Simulation summary

Q: What does v2-sregTM give for Sn4Te5 in P-3m1, no. 164?
A: The density of states within about 0.4 eV of the Fermi level is 0.482 states/eV per atom.